First-principles data

| formula | space group | functional | minimum direct band gap in r2SCAN (starting point of the model) [eV] |
|---|---|---|---|
| K$_4$H$_3$(OH) | Cm, no. 8 | r²SCAN | 4.24 |